Relaxed structures from a DFT study of interstitial Cu at the Sb core of the 90° Shockley partial in GaSb (F-43m)

They can include metastable forms and reference structures, such as a clean host or a free molecule. Learned potentials proposed many of the starting structures, and made any amorphous part.

The defect in the dipole's cell (CuGa288Sb288, charge -2, net moment 1 μB), relaxed in r2SCAN:
577
Lattice="21.2393 -21.3152 0.0118 23.7565 21.3152 -0.032 0 0 17.3492" pbc="T T T"
Sb 22.127 -18.212 0.015
Ga 24.599 -17.317 0.012
Sb 24.49 -14.661 0.008
Sb 16.991 -14.631 0.006
Ga 19.495 -13.749 0.01
Ga 26.953 -13.73 0
Sb 11.881 -11.115 0.013
Sb 19.447 -11.087 0.008
Sb 26.909 -11.093 -0.002
Ga 21.954 -10.211 0.005
Sb 21.973 -7.553 0.008
Ga 31.884 -6.755 0.001
Ga 24.478 -6.67 0.004
Ga 9.302 -6.631 0.013
Ga 16.976 -6.649 -0.001
Sb 31.907 -4.135 0.003
Sb 9.21 -3.966 0.017
Sb 17.093 -3.988 -0.005
Sb 24.579 -4.012 0.008
Sb 39.177 -4.035 -0.003
Ga 34.383 -3.277 0.04
Ga 27.095 -3.153 0.009
Ga 4.152 -3.112 0.015
Ga 19.643 -3.109 0.005
Sb 19.991 -0.461 0.006
Sb 27.315 -0.491 0.01
Sb 41.351 -0.45 -0.019
Ga 1.259 0.447 0.04
Ga 22.505 0.456 0.002
Sb 30.46 3.038 0.021
Sb 22.849 3.103 0.004
Sb 38.372 3.106 -0.015
Sb 15.515 3.234 -0.001
Ga 33.156 3.766 0.04
Ga 25.38 4.002 0.015
Ga 40.868 4.022 -0.023
Ga 17.992 4.061 0.002
Sb 33.122 6.504 0.009
Sb 18.065 6.694 -0.002
Sb 25.503 6.661 0.001
Ga 28.032 7.534 0.005
Ga 35.637 7.498 -0.011
Ga 20.548 7.574 -0.006
Sb 20.571 10.222 -0.008
Sb 28.066 10.199 -0.005
Ga 15.61 11.054 -0.002
Ga 23.06 11.112 -0.011
Ga 30.589 11.073 0.002
Sb 15.579 13.686 0.015
Sb 30.558 13.747 -0.011
Sb 23.021 13.767 -0.016
Ga 18.034 14.629 -0.014
Ga 25.515 14.652 -0.016
Sb 25.412 17.309 -0.021
Ga 20.39 18.201 -0.02
Sb 34.324 -0.652 0.12
Sb 3.795 -0.454 0.102
Ga 8.603 0.425 0.078
Ga 29.741 0.455 0.239
Ga 14.931 0.678 0.344
Ga 12.649 0.666 1.345
Sb 13.22 -3.868 2.002
Sb 11.877 3.158 2.025
Sb 30.631 -11.091 2.141
Ga 13.168 -6.557 2.092
Ga 15.846 -3.05 2.143
Ga 42.543 0.474 2.146
Ga 7.036 4.055 2.121
Ga 14.287 4.151 2.132
Ga 9.422 7.598 2.095
Sb 21.651 17.298 2.143
Ga 24.123 18.194 2.144
Sb 18.393 -18.19 2.182
Ga 20.881 -17.299 2.184
Sb 20.758 -14.645 2.178
Sb 28.196 -14.622 2.152
Ga 23.248 -13.763 2.174
Ga 15.712 -13.747 2.18
Sb 15.676 -11.074 2.17
Sb 23.197 -11.109 2.172
Ga 33.13 -10.262 2.155
Ga 10.626 -10.179 2.186
Ga 18.193 -10.189 2.18
Ga 25.684 -10.216 2.172
Sb 25.697 -7.569 2.173
Sb 33.11 -7.639 2.164
Sb 10.633 -7.478 2.176
Sb 18.214 -7.522 2.188
Ga 35.586 -6.763 2.199
Ga 20.739 -6.653 2.181
Ga 28.19 -6.701 2.163
Sb 28.265 -4.059 2.179
Sb 35.543 -4.137 2.227
Sb 5.459 -3.98 2.193
Sb 20.852 -3.992 2.19
Ga 30.751 -3.205 2.186
Ga 23.378 -3.098 2.183
Ga 37.956 -3.136 2.176
Ga 7.963 -3.028 2.23
Sb 37.729 -0.474 2.169
Sb 16.395 -0.435 2.241
Sb 23.653 -0.443 2.202
Ga 18.883 0.447 2.204
Ga 26.181 0.468 2.209
Sb 34.564 2.97 2.208
Sb 4.603 3.097 2.171
Sb 19.144 3.102 2.172
Sb 26.634 3.104 2.175
Ga 21.641 4.003 2.175
Ga 29.219 3.971 2.199
Ga 37.054 3.978 2.164
Sb 29.301 6.642 2.171
Sb 36.96 6.647 2.156
Sb 21.762 6.661 2.164
Sb 14.354 6.76 2.163
Ga 31.866 7.458 2.178
Ga 16.846 7.572 2.167
Ga 24.264 7.56 2.167
Sb 16.851 10.204 2.169
Sb 24.304 10.22 2.16
Sb 31.879 10.164 2.162
Ga 19.327 11.103 2.158
Ga 26.812 11.109 2.16
Sb 19.284 13.749 2.152
Sb 26.788 13.772 2.156
Ga 21.76 14.646 2.152
Ga 29.299 14.668 2.16
Sb 23.801 20.854 2.155
Sb 31.258 -0.623 2.338
Ga 5.098 0.453 2.256
Sb 7.686 -0.363 2.418
Ga 35.208 0.352 2.358
Sb 12.661 -0.384 3.871
Ga 12.073 -2.98 4.225
Ga 10.674 4.112 4.224
Sb 10.661 6.739 4.248
Sb 24.488 -14.659 4.344
Sb 16.999 -14.636 4.347
Ga 19.501 -13.752 4.349
Ga 26.964 -13.767 4.337
Sb 19.455 -11.093 4.343
Sb 26.91 -11.122 4.336
Ga 14.393 -10.164 4.329
Ga 21.96 -10.212 4.342
Ga 29.391 -10.243 4.318
Sb 21.985 -7.555 4.343
Sb 29.383 -7.615 4.333
Sb 14.404 -7.47 4.303
Ga 31.878 -6.81 4.339
Ga 24.487 -6.658 4.342
Sb 31.876 -4.205 4.348
Sb 24.598 -4.003 4.344
Sb 39.207 -4.039 4.328
Ga 4.117 -3.124 4.349
Ga 27.105 -3.113 4.348
Sb 27.414 -0.465 4.337
Sb 41.409 -0.446 4.334
Ga 1.258 0.453 4.34
Ga 38.914 0.475 4.299
Sb 30.484 3.026 4.347
Sb 15.435 3.098 4.274
Sb 22.858 3.105 4.343
Sb 38.38 3.105 4.333
Sb 8.21 3.226 4.325
Ga 17.92 3.985 4.333
Ga 25.391 4.005 4.341
Ga 40.873 4.021 4.326
Sb 33.128 6.505 4.346
Sb 18.037 6.64 4.33
Sb 25.515 6.67 4.331
Ga 20.524 7.54 4.33
Ga 35.64 7.496 4.327
Ga 13.133 7.608 4.329
Ga 28.043 7.558 4.331
Sb 13.122 10.229 4.33
Sb 20.557 10.194 4.323
Sb 28.09 10.23 4.325
Ga 15.616 11.07 4.337
Ga 23.046 11.094 4.328
Ga 30.621 11.118 4.321
Sb 15.59 13.699 4.348
Sb 23.009 13.75 4.321
Sb 30.624 13.811 4.319
Ga 18.048 14.629 4.323
Ga 25.501 14.639 4.321
Sb 25.388 17.295 4.317
Ga 20.416 18.203 4.318
Sb 22.134 -18.207 4.354
Ga 24.608 -17.309 4.353
Sb 11.883 -11.117 4.351
Ga 16.948 -6.611 4.355
Ga 9.387 -6.512 4.353
Sb 17.03 -3.939 4.366
Sb 9.411 -3.8 4.357
Ga 34.304 -3.235 4.376
Ga 19.601 -3.089 4.355
Sb 33.913 -0.628 4.445
Sb 3.768 -0.463 4.354
Sb 19.936 -0.439 4.438
Ga 15.145 0.426 4.391
Ga 29.939 0.398 4.415
Ga 22.468 0.459 4.393
Ga 33.156 3.771 4.369
Ga 8.797 0.66 4.692
Ga 11.076 0.653 5.698
Sb 37.706 -0.479 6.417
Sb 11.823 3.142 6.37
Ga 9.433 7.579 6.437
Sb 18.39 -18.202 6.532
Ga 20.878 -17.305 6.529
Sb 20.756 -14.648 6.522
Sb 28.194 -14.615 6.52
Ga 15.7 -13.758 6.509
Ga 23.248 -13.764 6.518
Sb 15.671 -11.084 6.493
Sb 23.198 -11.107 6.514
Sb 30.636 -11.101 6.482
Ga 10.623 -10.181 6.516
Ga 18.191 -10.204 6.509
Ga 25.686 -10.209 6.502
Ga 33.123 -10.243 6.511
Sb 25.703 -7.56 6.51
Sb 33.112 -7.622 6.517
Sb 10.63 -7.483 6.52
Sb 18.22 -7.541 6.504
Ga 20.743 -6.662 6.508
Ga 28.195 -6.679 6.501
Ga 35.588 -6.749 6.521
Ga 13.162 -6.561 6.492
Sb 35.547 -4.122 6.525
Sb 5.432 -4.016 6.505
Sb 20.859 -4.005 6.506
Sb 28.281 -4.037 6.514
Sb 13.207 -3.869 6.482
Ga 7.924 -3.058 6.505
Ga 23.384 -3.104 6.51
Ga 30.753 -3.118 6.474
Ga 37.963 -3.135 6.479
Sb 23.714 -0.455 6.518
Sb 31.31 -0.549 6.461
Ga 26.224 0.462 6.499
Ga 42.588 0.465 6.506
Sb 4.601 3.109 6.512
Sb 19.118 3.092 6.509
Sb 26.633 3.105 6.5
Ga 37.031 3.949 6.51
Ga 14.308 4.007 6.46
Ga 21.63 3.991 6.505
Ga 29.207 3.978 6.49
Ga 7.046 4.065 6.521
Sb 29.293 6.647 6.494
Sb 36.95 6.627 6.495
Sb 14.335 6.655 6.475
Sb 21.755 6.653 6.501
Ga 16.818 7.537 6.494
Ga 24.262 7.545 6.499
Ga 31.846 7.487 6.487
Sb 16.842 10.178 6.499
Sb 24.3 10.205 6.494
Sb 31.871 10.182 6.489
Ga 19.323 11.078 6.49
Ga 26.808 11.092 6.493
Sb 19.292 13.724 6.481
Sb 26.776 13.753 6.488
Ga 21.764 14.641 6.492
Ga 29.284 14.639 6.482
Sb 21.664 17.296 6.487
Ga 24.136 18.199 6.494
Sb 23.869 20.867 6.512
Ga 15.797 -3.008 6.559
Sb 7.344 -0.441 6.611
Ga 35.141 0.338 6.609
Ga 4.866 0.446 6.56
Ga 18.645 0.453 6.599
Sb 34.521 2.974 6.57
Sb 16.047 -0.348 6.745
Sb 11.073 -0.415 8.203
Ga 29.938 0.39 8.516
Ga 29.411 -10.207 8.649
Sb 14.437 -7.526 8.638
Sb 39.198 -4.08 8.631
Ga 11.705 -3.009 8.552
Ga 38.855 0.393 8.607
Ga 10.688 4.088 8.557
Sb 10.652 6.714 8.604
Ga 13.137 7.556 8.64
Sb 13.13 10.18 8.643
Ga 18.047 14.597 8.644
Ga 20.4 18.186 8.649
Sb 22.139 -18.211 8.698
Ga 24.608 -17.311 8.692
Sb 24.498 -14.654 8.685
Sb 16.975 -14.648 8.684
Ga 19.483 -13.758 8.688
Ga 26.961 -13.719 8.677
Sb 11.877 -11.118 8.688
Sb 19.441 -11.095 8.684
Sb 26.921 -11.079 8.673
Ga 14.398 -10.206 8.665
Ga 21.949 -10.212 8.681
Sb 21.972 -7.553 8.684
Sb 29.42 -7.567 8.664
Ga 16.973 -6.652 8.676
Ga 24.477 -6.661 8.679
Ga 31.91 -6.702 8.675
Ga 9.301 -6.63 8.687
Sb 31.933 -4.062 8.655
Sb 9.209 -3.965 8.692
Sb 17.091 -3.99 8.672
Sb 24.585 -4.005 8.684
Ga 4.157 -3.117 8.695
Ga 19.641 -3.11 8.681
Ga 27.09 -3.104 8.669
Sb 19.996 -0.462 8.682
Sb 27.397 -0.458 8.661
Sb 41.371 -0.466 8.651
Ga 1.288 0.449 8.741
Ga 22.513 0.455 8.675
Sb 30.436 3.035 8.65
Sb 38.352 3.04 8.668
Sb 8.273 3.103 8.658
Sb 22.856 3.103 8.675
Sb 15.516 3.233 8.673
Ga 33.056 3.851 8.67
Ga 25.391 3.996 8.67
Ga 40.842 4.005 8.667
Ga 17.992 4.062 8.675
Sb 33.096 6.557 8.66
Sb 18.065 6.695 8.668
Sb 25.507 6.657 8.67
Ga 28.034 7.532 8.668
Ga 35.623 7.495 8.655
Ga 20.55 7.574 8.669
Sb 20.572 10.22 8.665
Sb 28.066 10.198 8.665
Ga 15.61 11.058 8.664
Ga 23.063 11.107 8.664
Ga 30.589 11.07 8.663
Sb 15.58 13.69 8.676
Sb 30.558 13.745 8.658
Sb 23.025 13.76 8.661
Ga 25.519 14.647 8.662
Sb 25.417 17.303 8.659
Ga 34.43 -3.274 8.757
Sb 3.814 -0.457 8.791
Ga 8.602 0.424 8.754
Ga 14.933 0.677 9.019
Sb 34.907 -0.691 9.107
Ga 12.649 0.665 10.019
Sb 37.509 -0.625 10.634
Sb 13.219 -3.867 10.677
Sb 11.877 3.156 10.699
Sb 28.196 -14.625 10.827
Ga 23.248 -13.759 10.848
Sb 15.647 -11.118 10.843
Sb 23.201 -11.104 10.845
Sb 30.627 -11.099 10.814
Ga 33.129 -10.29 10.819
Ga 25.69 -10.203 10.845
Sb 33.113 -7.671 10.815
Sb 25.709 -7.553 10.843
Sb 10.631 -7.477 10.849
Ga 28.204 -6.669 10.831
Ga 13.167 -6.556 10.767
Sb 28.292 -4.015 10.832
Ga 37.994 -3.221 10.81
Ga 30.793 -3.148 10.837
Ga 15.845 -3.049 10.818
Sb 30.998 -0.483 10.756
Ga 26.213 0.459 10.841
Ga 42.529 0.46 10.822
Sb 4.608 3.094 10.848
Sb 19.148 3.104 10.845
Sb 26.628 3.101 10.843
Ga 36.932 3.829 10.819
Ga 21.647 4.004 10.847
Ga 29.206 3.961 10.833
Ga 7.039 4.052 10.797
Ga 14.289 4.148 10.806
Sb 36.883 6.546 10.82
Sb 29.295 6.634 10.837
Sb 21.764 6.662 10.84
Sb 14.355 6.756 10.836
Ga 31.847 7.482 10.844
Ga 9.421 7.591 10.768
Ga 16.848 7.569 10.836
Ga 24.269 7.555 10.839
Sb 16.853 10.2 10.835
Sb 24.306 10.215 10.836
Sb 31.871 10.18 10.835
Ga 19.328 11.099 10.835
Ga 26.816 11.1 10.837
Sb 19.284 13.744 10.828
Sb 26.79 13.765 10.835
Ga 21.761 14.638 10.827
Ga 29.301 14.659 10.836
Sb 21.651 17.288 10.817
Ga 24.122 18.189 10.821
Sb 23.793 20.849 10.837
Sb 18.396 -18.202 10.852
Ga 20.882 -17.3 10.859
Sb 20.757 -14.647 10.852
Ga 15.652 -13.81 10.85
Ga 10.622 -10.176 10.857
Ga 18.169 -10.216 10.854
Sb 18.201 -7.542 10.862
Ga 35.592 -6.828 10.888
Ga 20.728 -6.663 10.855
Sb 35.574 -4.212 10.92
Sb 5.462 -3.987 10.871
Sb 20.846 -4 10.865
Ga 23.371 -3.098 10.852
Ga 7.964 -3.03 10.907
Sb 16.398 -0.433 10.916
Sb 23.674 -0.445 10.87
Ga 18.887 0.449 10.878
Ga 5.109 0.451 10.94
Sb 34.277 2.973 10.886
Ga 33.49 0.402 11.027
Sb 7.694 -0.365 11.098
Sb 12.662 -0.384 12.546
Ga 12.073 -2.98 12.9
Sb 41.272 -0.463 12.94
Ga 38.7 0.425 12.88
Ga 10.675 4.107 12.899
Sb 10.66 6.734 12.921
Sb 22.139 -18.211 13.025
Ga 24.611 -17.311 13.025
Sb 16.974 -14.66 13.013
Sb 24.487 -14.661 13.016
Ga 19.483 -13.768 13.017
Ga 26.963 -13.77 13.009
Sb 11.88 -11.118 13.02
Sb 19.446 -11.106 13.015
Sb 26.907 -11.125 13.007
Ga 29.386 -10.251 12.99
Ga 14.389 -10.168 13
Ga 21.953 -10.219 13.013
Sb 21.982 -7.56 13.014
Sb 29.374 -7.621 12.999
Sb 14.403 -7.473 12.975
Ga 31.878 -6.86 12.982
Ga 24.485 -6.659 13.011
Ga 16.946 -6.614 13.027
Ga 9.386 -6.513 13.029
Sb 31.883 -4.253 12.965
Sb 24.598 -4.003 13.01
Sb 39.199 -4.05 13.01
Sb 17.029 -3.941 13.04
Sb 9.412 -3.802 13.033
Ga 4.116 -3.128 13.025
Ga 19.599 -3.089 13.028
Ga 27.105 -3.112 13.003
Sb 3.764 -0.467 13.03
Sb 27.395 -0.457 13.021
Ga 1.251 0.448 13.015
Ga 29.898 0.449 12.954
Sb 15.436 3.1 12.95
Sb 22.861 3.104 13.018
Sb 30.439 3.066 13.034
Sb 38.329 3.075 12.977
Sb 8.211 3.222 13
Ga 17.923 3.987 13.006
Ga 25.394 4.006 13.01
Ga 40.844 3.993 12.976
Sb 18.037 6.642 13.004
Sb 33.097 6.575 13.042
Sb 25.517 6.668 13.009
Ga 20.524 7.543 13.007
Ga 28.05 7.544 13.01
Ga 35.631 7.495 12.995
Ga 13.133 7.6 13.003
Sb 13.121 10.218 13
Sb 20.554 10.198 13.004
Sb 28.092 10.219 13.004
Ga 15.622 11.036 13.015
Ga 23.046 11.093 13.004
Ga 30.62 11.113 13.005
Sb 15.6 13.658 13.032
Sb 23.007 13.749 13
Sb 30.624 13.808 12.999
Ga 18.045 14.619 13.002
Ga 25.5 14.635 12.997
Sb 25.386 17.291 12.993
Ga 20.404 18.199 12.982
Ga 34.315 -3.335 13.068
Sb 19.943 -0.44 13.11
Ga 15.145 0.428 13.066
Ga 22.479 0.457 13.056
Ga 33.07 3.88 13.069
Sb 33.857 -0.739 13.404
Ga 8.802 0.658 13.37
Ga 11.079 0.652 14.376
Sb 31.317 -0.688 14.881
Sb 11.825 3.142 15.047
Ga 30.781 -3.274 15.129
Sb 37.704 -0.493 15.127
Ga 42.498 0.454 15.132
Ga 14.308 4.01 15.136
Ga 9.431 7.573 15.109
Sb 18.378 -18.203 15.182
Ga 20.871 -17.311 15.189
Sb 20.75 -14.653 15.189
Sb 28.192 -14.618 15.193
Ga 15.708 -13.75 15.181
Ga 23.243 -13.769 15.187
Sb 15.674 -11.079 15.164
Sb 23.194 -11.111 15.185
Sb 30.631 -11.109 15.153
Ga 33.12 -10.254 15.179
Ga 10.624 -10.184 15.192
Ga 18.194 -10.202 15.181
Ga 25.683 -10.215 15.174
Sb 25.698 -7.564 15.18
Sb 33.102 -7.635 15.183
Sb 10.631 -7.486 15.194
Sb 18.222 -7.539 15.176
Ga 35.591 -6.8 15.199
Ga 20.745 -6.662 15.181
Ga 28.192 -6.691 15.173
Ga 13.163 -6.561 15.165
Sb 35.549 -4.18 15.218
Sb 5.433 -4.017 15.181
Sb 20.861 -4.004 15.178
Sb 28.269 -4.043 15.173
Sb 13.207 -3.869 15.156
Ga 37.945 -3.156 15.169
Ga 7.924 -3.059 15.18
Ga 23.387 -3.107 15.179
Ga 15.797 -3.008 15.233
Sb 23.711 -0.456 15.197
Ga 4.867 0.445 15.232
Ga 26.211 0.486 15.17
Sb 34.537 3.017 15.193
Sb 4.601 3.107 15.186
Sb 19.118 3.093 15.184
Sb 26.619 3.118 15.194
Ga 21.63 3.991 15.18
Ga 29.191 3.968 15.202
Ga 37.044 3.981 15.169
Ga 7.045 4.063 15.195
Sb 29.294 6.64 15.19
Sb 36.955 6.65 15.163
Sb 14.333 6.659 15.154
Sb 21.755 6.653 15.176
Ga 16.82 7.53 15.173
Ga 24.261 7.545 15.176
Ga 31.844 7.492 15.21
Sb 16.844 10.17 15.184
Sb 24.3 10.206 15.171
Sb 31.869 10.185 15.184
Ga 19.318 11.087 15.173
Ga 26.808 11.089 15.17
Sb 19.281 13.738 15.172
Sb 26.775 13.751 15.164
Ga 21.756 14.649 15.166
Ga 29.283 14.637 15.16
Sb 21.649 17.306 15.161
Ga 24.125 18.203 15.163
Sb 23.811 20.865 15.159
Sb 7.344 -0.442 15.285
Ga 35.243 0.431 15.286
Ga 18.645 0.454 15.269
Sb 16.047 -0.347 15.419
Sb 11.073 -0.416 16.88
Ga 11.705 -3.011 17.227
Ga 10.688 4.09 17.233
Ga 14.404 -10.202 17.338
Ga 29.398 -10.231 17.322
Sb 29.396 -7.597 17.339
Sb 14.439 -7.523 17.311
Cu 31.919 -0.229 17.252
Ga 38.841 0.463 17.313
Sb 8.273 3.104 17.333
Sb 10.651 6.717 17.279
Ga 13.134 7.566 17.318
Sb 13.123 10.193 17.325
